Simulation summary

1. silicon carbide (F-43m), primary C recoil, PKA bonded to 4 Si, 184-atom supercell, T = 0 K, recoil about 3° off [110] and 33° from the direction to a bonded neighbor, impact parameter 0.2 Å with the C atom 3.1 Å ahead: r²SCAN molecular dynamics highest kinetic energy reached by any atom except the primary knock-on atom after a recoil of 27.1 eV 4.4 eV, highest kinetic energy reached by any atom except the primary knock-on atom after a recoil of 29.7 eV 4.6 eV
2. GaAs (F-43m), recoiling As atom, bonded to 4 Ga, 144-atom cell at 0 K, kicked about 3° off [110], 33° from pointing at a bonded neighbour, on a line that passes 0.2 Å from the As atom 4.0 Å ahead: r²SCAN molecular dynamics highest kinetic energy reached by any atom except the primary knock-on atom after a recoil of 6.91 eV 2.1 eV, highest kinetic energy reached by any atom except the primary knock-on atom after a recoil of 8.29 eV 2.4 eV, highest kinetic energy reached by any atom except the primary knock-on atom after a recoil of 9.95 eV 2.8 eV, highest kinetic energy reached by any atom except the primary knock-on atom after a recoil of 11.9 eV 3.3 eV, highest kinetic energy reached by any atom except the primary knock-on atom after a recoil of 14.3 eV 3.8 eV, highest kinetic energy reached by any atom except the primary knock-on atom after a recoil of 17.2 eV 4.4 eV
3. SiGe (F-43m), primary Ge recoil, T = 0 K, 144 atoms, CN = 4 (Si), initial velocity along [-0.2 -1 -0.57], 29° off the PKA→bonded neighbor vector, impact parameter b = 1.2 Å to Si 2.1 Å ahead: r²SCAN molecular dynamics highest kinetic energy reached by any atom except the primary knock-on atom after a recoil of 20.6 eV 6.0 eV, highest kinetic energy reached by any atom except the primary knock-on atom after a recoil of 22.6 eV 6.5 eV, highest kinetic energy reached by any atom except the primary knock-on atom after a recoil of 24.8 eV 7.1 eV
4. silicon nitride, primary N recoil, β phase of Si3N4, site off the 3-fold axes coordinated by 3 Si, 182 atoms, T = 0 K, knock-on along [-0.5 1 -0.5 -0.02] at 62° to a bond vector from the site, aimed 0.0 Å wide of the N atom 4.8 Å ahead: r²SCAN molecular dynamics highest kinetic energy reached by any atom except the primary knock-on atom after a recoil of 11.9 eV 0.9 eV, highest kinetic energy reached by any atom except the primary knock-on atom after a recoil of 14.3 eV 1.1 eV, highest kinetic energy reached by any atom except the primary knock-on atom after a recoil of 17.2 eV 1.5 eV, highest kinetic energy reached by any atom except the primary knock-on atom after a recoil of 20.6 eV 2.9 eV, highest kinetic energy reached by any atom except the primary knock-on atom after a recoil of 24.8 eV 5.7 eV, highest kinetic energy reached by any atom except the primary knock-on atom after a recoil of 27.1 eV 7.2 eV
5. magnesia (Fm-3m), primary O recoil, T = 0 K, 184 atoms, CN = 6 (Mg), initial velocity along [0.59 -0.85 -1], 46° off the PKA→bonded neighbor vector, impact parameter b = 0.8 Å to Mg 3.5 Å ahead: r²SCAN molecular dynamics highest kinetic energy reached by any atom except the primary knock-on atom after a recoil of 32.6 eV 10.7 eV, highest kinetic energy reached by any atom except the primary knock-on atom after a recoil of 35.7 eV 12.3 eV
6. aluminium oxide, primary O recoil, structure: corundum, PKA coordination: 4 Al, cell: 190 atoms, temperature: 0 K, recoil angle to a bond axis: ~3° (away from that neighbor), angle from head-on to a bonded neighbor: 45°, angle to c axis: 60°, impact parameter: 1.0 Å (O atom 4.5 Å ahead): r²SCAN molecular dynamics highest kinetic energy reached by any atom except the primary knock-on atom after a recoil of 35.7 eV 2.4 eV
7. silicon (Fd-3m), primary Si recoil, T = 0 K, 144 atoms, CN = 4 (Si), initial velocity along [-1 -0.32 -0.49], 54° off the PKA→bonded neighbor vector, impact parameter b = 0.6 Å to Si 4.5 Å ahead: r²SCAN molecular dynamics highest kinetic energy reached by any atom except the primary knock-on atom after a recoil of 6.91 eV 2.5 eV, highest kinetic energy reached by any atom except the primary knock-on atom after a recoil of 8.29 eV 2.2 eV, highest kinetic energy reached by any atom except the primary knock-on atom after a recoil of 9.95 eV 2.2 eV, highest kinetic energy reached by any atom except the primary knock-on atom after a recoil of 11.9 eV 3.2 eV, highest kinetic energy reached by any atom except the primary knock-on atom after a recoil of 14.3 eV 2.7 eV, highest kinetic energy reached by any atom except the primary knock-on atom after a recoil of 15.7 eV 2.1 eV
8. aluminum nitride (P6_3mc), primary N recoil, WZ, PKA coordinated by 4 Al, 192 atoms, 0 K, [0.19 0.81 -1 0.17] recoil, 14° to a PKA→bonded neighbor vector, impact parameter b = 0.4 Å for Al 1.8 Å downrange: r²SCAN molecular dynamics highest kinetic energy reached by any atom except the primary knock-on atom after a recoil of 35.7 eV 19.4 eV, highest kinetic energy reached by any atom except the primary knock-on atom after a recoil of 42.8 eV 23.6 eV, highest kinetic energy reached by any atom except the primary knock-on atom after a recoil of 51.4 eV 28.4 eV, highest kinetic energy reached by any atom except the primary knock-on atom after a recoil of 56.3 eV 31.2 eV, highest kinetic energy reached by any atom except the primary knock-on atom after a recoil of 61.6 eV 34.0 eV
9. germanium (Fd-3m), primary Ge recoil, coordination 4 Ge, 144-atom box, 0 K, recoil angle ≈3° to [-1-1-1] and 69° to a PKA-to-neighbor bond vector, impact parameter b = 2.1 Å for Ge 4.2 Å ahead: r²SCAN molecular dynamics highest kinetic energy reached by any atom except the primary knock-on atom after a recoil of 6.91 eV 1.8 eV, highest kinetic energy reached by any atom except the primary knock-on atom after a recoil of 8.29 eV 2.5 eV, highest kinetic energy reached by any atom except the primary knock-on atom after a recoil of 9.09 eV 2.6 eV, highest kinetic energy reached by any atom except the primary knock-on atom after a recoil of 9.95 eV 0.2 eV
10. molybdenum(IV) sulfide, primary S recoil, 2H stacking, CN = 3 (Mo), N = 150 atoms, T = 0 K, lattice from r2SCAN+rVV10, recoil tilted ~3° from [000-1], 128° from the vector to a bonded atom, impact parameter b = 0.2 Å for the Mo 4.7 Å downrange: r²SCAN molecular dynamics highest kinetic energy reached by any atom except the primary knock-on atom after a recoil of 6.91 eV 0.9 eV, highest kinetic energy reached by any atom except the primary knock-on atom after a recoil of 7.57 eV 1.0 eV, highest kinetic energy reached by any atom except the primary knock-on atom after a recoil of 8.29 eV 0.4 eV, highest kinetic energy reached by any atom except the primary knock-on atom after a recoil of 9.95 eV 0.8 eV, highest kinetic energy reached by any atom except the primary knock-on atom after a recoil of 11.9 eV 1.1 eV, highest kinetic energy reached by any atom except the primary knock-on atom after a recoil of 14.3 eV 2.6 eV
11. silicon dioxide, primary O recoil, low-quartz structure, struck atom bound to 2 Si, 0 K box of 180 atoms, launched ca. 3° off the [0001] direction and 68° off a direct hit on a bonded atom, O lying 3.0 Å ahead at a lateral offset of 1.2 Å: r²SCAN molecular dynamics highest kinetic energy reached by any atom except the primary knock-on atom after a recoil of 11.9 eV 1.3 eV, highest kinetic energy reached by any atom except the primary knock-on atom after a recoil of 13.1 eV 1.6 eV, highest kinetic energy reached by any atom except the primary knock-on atom after a recoil of 14.3 eV 0.9 eV
12. hafnium dioxide, primary O recoil, monoclinic baddeleyite structure, axes a < b < c, β = 99°, bonded to 4 Hf, 192-atom cell at 0 K, kicked about 3° off the line of one of its bonds, towards that neighbour, 3° from pointing at a bonded neighbour, 53° from the c axis, on a line that passes 0.1 Å from the Hf atom 2.1 Å ahead: r²SCAN molecular dynamics (remark: the pseudopotentials are a few % off in the closest collision) highest kinetic energy reached by any atom except the primary knock-on atom after a recoil of 32.6 eV 7.9 eV, highest kinetic energy reached by any atom except the primary knock-on atom after a recoil of 35.7 eV 8.8 eV
13. Si2N2O, recoiling O atom, sinoite structure, axes c < b < a, bonded to 2 Si, 200-atom cell at 0 K, kicked along [-0.25 0.08 -1], 75° from pointing at a bonded neighbour, on a line that passes 0.5 Å from the Si atom 4.8 Å ahead: r²SCAN molecular dynamics highest kinetic energy reached by any atom except the primary knock-on atom after a recoil of 9.95 eV 0.6 eV, highest kinetic energy reached by any atom except the primary knock-on atom after a recoil of 10.9 eV 0.4 eV, highest kinetic energy reached by any atom except the primary knock-on atom after a recoil of 11.9 eV 0.5 eV